crystal  symmetry  theory  energy of formation [eV/atom]
InAlP2  Ima2  SevenNet-l3i5 (machine-learned potential)  -0.43